| compound | system | theory | remark | result |
|---|---|---|---|---|
| InGaZnO4 with an amorphous structure | nearest metal to an H on metal at an O vacancy holding two H (charge +2) | r2SCAN ΔSCF | not checked against measurements; a learned potential made the glass; some sites include a lasting rearrangement of the glass | 1σ spread of the Ga 2p core-level binding-energy shift over 6 sites where that atom is Ga 0.21 eV; 1σ spread of the Zn 2p core-level binding-energy shift over 5 sites where that atom is Zn 0.43 eV |
| indium gallium oxide (amorphous, 3 In per 1 Ga) | metal with a share of the trapped electrons at interstitial H (charge -1; with two electrons trapped on metals) | r2SCAN ΔSCF | not checked against measurements; a learned potential made the glass; some sites may ionize in a larger cell; some sites include a lasting rearrangement of the glass; most sites are probably less stable than at charge +1 | 1σ spread of the Ga 2p core-level binding-energy shift over 4 sites where that atom is Ga 0.22 eV |